Calculated properties

According to r2SCAN+rVV10, the YAuO(100) surface (space group P4/nmm) (7.6 Å film) has an E_vac − E_CBM of 3.20 eV.

At the r2SCAN+SOC level, Ca2Au2MgZn3Ga2 (space group C2) shows a N(E) within ~0.4 eV of E_F of 0.402 states/eV per atom.